Calculated properties

[optB88-vdW] Sc2GaAlN4 in P3m1: theoretical band gap = 2.73 eV
[GGA-PBEsol] MgCuP in P4/nmm (remark: without LO-TO splitting): highest zone-center phonon = 345 cm-1
[PET-OMat-S (machine-learned potential)] ZnNiLa₂ in Fm-3m, no. 225: formation energy = -0.24 eV/atom
[r²SCAN] BiCu₃Te₄ in I4/mmm, no. 139 (remark: without LO-TO splitting): highest zone-center phonon = 180 cm-1
[vdW-DF3-opt2] W₃PN₂ in R32, no. 155 (remark: doubtful: it includes the strain energy of another functional's geometry): energy of mixing from WN and WP in the P-6m2 structure = 255.5 meV/atom
[SevenNet-0 (machine-learned potential)] BiCu₂CsCl₆ in R-3, no. 148 (remark: without LO-TO splitting): highest zone-center phonon = 256 cm-1
[vdW-DF3-opt2] Nb2GaC in R3m: density of states within about 0.2 eV of the Fermi level = 0.400 states/eV per atom, mean Fermi velocity = 4.680 10⁵ m/s
[GGA-PBEsol] AlZr₃CN in P-3m1, no. 164: density of states within about 0.4 eV of the Fermi level = 0.388 states/eV per atom, shear modulus (Hill average) = 106.4 GPa, Young's modulus (Hill average) = 261.6 GPa, elastic constant C11 = 306.6 GPa, elastic constant C12 = 80.71 GPa, elastic constant C13 = 102.8 GPa